First-principles data

Calculations on gaseous tfac (name: the neutral radical of the trifluoroacetylacetonato ligand) with ωB97M-V//ωB97X-D3(BJ) yield a C 2p contribution to the orbital occupied by the extra electron at the optimized anion geometry of 55 %, an O 2p contribution to the orbital occupied by the extra electron at the optimized anion geometry of 42 % and a r.m.s. radius of the attached electron's orbital in the geometry-optimised anion of 1.8 angstrom.